Task: estimate the r2SCAN meta-GGA result for LaAuO2 (P6_3/mmc, #194).
Answer: net spin moment 0.00 μB per atom

Task: estimate the r2SCAN+rVV10 result for CeScSb (I4/mmm, #139).
Answer: net spin moment 0.96 μB per atom

Task: estimate the r2SCAN+rVV10 result for CrTi7S24 (Cm, #8) (remark: the magnetic order is undecided).
Answer: net spin moment 0.06 μB per atom

Q: What does HSE06 hybrid DFT give for ErAlGeO5 (Pbam, #55) (remark: 4f moments left out)?
A: The net spin moment is 0.00 μB per atom.

Q: What does r2SCAN meta-GGA give for Ti3Ga4 (P2/m, #10) (remark: the magnetic order is undecided)?
A: The net spin moment is 0.00 μB per atom.

Task: estimate the HSE06 hybrid DFT result for HfGe2O6 (Pbcn, #60).
Answer: net spin moment 0.00 μB per atom

Task: estimate the r2SCAN meta-GGA result for B2C18O4F12 (P2_1/c, #14).
Answer: net spin moment 0.00 μB per atom

Q: What does HSE06 hybrid DFT give for Cs2PtAs2 (Cmcm, #63)?
A: The net spin moment is 0.00 μB per atom.

Task: estimate the r2SCAN meta-GGA result for CaCo2B2 (I4/mmm).
Answer: net spin moment 0.00 μB per atom

Task: estimate the r2SCAN meta-GGA result for Ta2Fe3Ga (P63/mmc).
Answer: net spin moment 0.00 μB per atom

Q: What does r2SCAN meta-GGA give for Sr2CuN2 (I4/mmm, #139) (remark: the magnetic order is undecided)?
A: The net spin moment is 0.00 μB per atom.

Q: What does r2SCAN meta-GGA give for Pb2SiSe4 (P2_1/c, #14)?
A: The net spin moment is 0.00 μB per atom.

Task: estimate the r2SCAN+rVV10 result for ScMo (Pm-3m, #221).
Answer: net spin moment 0.00 μB per atom

Q: What does r2SCAN+rVV10 give for orthorhombic TNSe?
A: The net spin moment is 0.00 μB per atom.

Q: What does r2SCAN meta-GGA give for V2Mo (Fmmm)?
A: The net spin moment is 0.00 μB per atom.

Q: What does HSE06+D3 give for BaSn2Cl6 (P2_1/c, #14)?
A: The net spin moment is 0.00 μB per atom.

Q: What does r2SCAN+rVV10 give for Hf3Ni4As4 (Pm, #6)?
A: The net spin moment is 0.00 μB per atom.

Q: What does r2SCAN meta-GGA give for LuScIr2 (P4/mmm, #123)?
A: The net spin moment is 0.00 μB per atom.

Q: What does r2SCAN+rVV10 give for chalcopyrite lithium indium disulfide (I-42d, #122)?
A: The net spin moment is 0.00 μB per atom.

Q: What does r2SCAN meta-GGA give for MgNi4O8 (R-3m, #166)?
A: The net spin moment is 0.00 μB per atom.

Task: estimate the r2SCAN meta-GGA result for CaTa3S6 (P63/mcm).
Answer: net spin moment 0.00 μB per atom

Task: estimate the r2SCAN meta-GGA result for barite-type barium selenate.
Answer: net spin moment 0.00 μB per atom

Q: What does rev-vdW-DF2 give for BiSbTe3 (R3m, #160)?
A: The net spin moment is 0.00 μB per atom.

Q: What does r2SCAN+rVV10 give for Ba2GaSe4 (P2_1/c, #14)?
A: The net spin moment is 0.00 μB per atom.

Q: What does DFT (PBEsol) give for HfCoGe2 (Pbam)?
A: The net spin moment is 0.00 μB per atom.

Q: What does r2SCAN meta-GGA give for Cu3BSe4 (I-42m, #121)?
A: The net spin moment is 0.00 μB per atom.

Q: What does r2SCAN+rVV10 give for Lu2Zr2O7 (C2/m)?
A: The net spin moment is 0.00 μB per atom.

Q: What does r2SCAN meta-GGA give for cubic antiperovskite Mg3AsN?
A: The net spin moment is 0.00 μB per atom.

Q: What does rev-vdW-DF2 give for Ge3TeSe2 (P-3m1)?
A: The net spin moment is 0.00 μB per atom.

Task: estimate the r2SCANh result for Cu2CdSnSeS3 (Cm, #8).
Answer: net spin moment 0.00 μB per atom

Q: What does r2SCAN+rVV10 give for AgCd2AlSe2S2 (Cm)?
A: The net spin moment is 0.00 μB per atom.

Q: What does r2SCAN meta-GGA give for Ti5VFe4 (P4/mmm)?
A: The net spin moment is 0.00 μB per atom.